Simulation summary

## Sc3SbTe3 in I4132
r²SCAN+rVV10 results
mass density: 5.34 g/cm³
decomposition energy ΔEd (compound minus competing phases): 8 meV per atom
energy of cohesion: 4.62 eV atom⁻¹
DOS(EF): 0.06 per eV per atom

## monoclinic arsenic triselenide
r²SCAN+D4 results
rigidity modulus: 12 GPa
Young's modulus E: 30 GPa
measured: As2Se3 (amorphous): shear modulus 7.1 GPa (ultrasonic sound velocity); As2Se3 (amorphous, glass): Young's modulus 18.3 GPa

## Cu₃Ni₉O in No. 162
r2SCAN results
rigidity modulus: 84 GPa
Young's modulus E: 221 GPa

## cobalt disulfide (CoS₂) in No. 137
r²SCAN+rVV10 results
formation energy per atom: -0.02 eV atom⁻¹
measured: CoS2 (Pa-3): formation enthalpy -140.2 kJ/mol, or -0.48423 eV/atom (298 K)

## Ba₄Te₃ in No. 166
r2SCAN results
formation energy per atom: -1.78 eV atom⁻¹

## aragonite-type lanthanum borate
r²SCAN+rVV10 results
net magnetic moment μ: 0.00 μ_B/atom

## Al₅Mn₈MgS in No. 139
r2SCAN results
bulk modulus K: 87 GPa

## Ge2TeSe in P2/m
r2SCAN results
net magnetic moment μ: 0.00 μ_B/atom

## Cu2Mg10Zn13Te24 in Pm
r2SCAN results
calculated smallest direct gap: 1.55 eV

## Bi2Ti3O9 in Ima2
HSE06 results
calculated electronic band gap: 3.65 eV

## TaTi₂N₃ in No. 194
r2SCAN results
rigidity modulus: 216 GPa
Young's modulus E: 529 GPa

## CoLa₂LiO₆ in No. 148
HSE06 results
frequency of the highest optical mode at Γ calculated with the HSE06 hybrid functional, neglecting LO–TO splitting: 692 cm-1

## Al₁₀Sr₃Si₂ in No. 12, (313̄) facet
r2SCAN results
surface formation energy: 0.74 J/m²

## AlBeZnAgTe₄ in No. 7
r²SCAN+rVV10 results
net magnetic moment μ: 0.00 μ_B/atom

## Hf₂Y₂N₃ in No. 12
r2SCAN results
mean atomic volume: 15.1 Å^3/atom

## MgBeTe2 in I-42d
r²SCAN+rVV10 results
bulk modulus K: 48 GPa

## LaTeF in No. 194
r²SCAN+rVV10 results
mean atomic volume: 24.0 Å^3/atom

## Zn₆PdRh₇Te in No. 156
r2SCAN results
mean atomic volume: 14.0 Å^3/atom

## Mn₅As₄ in No. 36
r2SCAN results
mass density: 6.12 g/cm³
decomposition energy ΔEd (compound minus competing phases): 22 meV per atom
energy of cohesion: 3.48 eV atom⁻¹
DOS(EF): 0.35 per eV per atom

## Ba₃C₂N₄Te in No. 58
HSE06 results
net magnetic moment μ: 0.00 μ_B/atom

## TaSe3 in P21/m
r²SCAN+rVV10 results
formation energy per atom: -0.72 eV atom⁻¹

## LaPd2Ge in Pnma, (101) surface
r2SCAN results
E_vac − EF: 2.89 eV

## Fe₂ZrSi₂ in No. 139
r2SCAN results
net magnetic moment μ: 0.00 μ_B/atom

## Ni₇Si in No. 225
PBEsol, from the Fermi surface results
average plasma frequency: 3.69 eV